Calculated properties

With PBEsol, we obtain for a single Mg adatom at a type-A step edge (square microfacet) of Pt(111) a shortest distance to an Pt atom at the bottom of the step of 2.62 angstrom, a Bader charge at the foot of the step of 1.51 e and a magnitude of the Hirshfeld spin moment at the step's foot of 0.00 μB.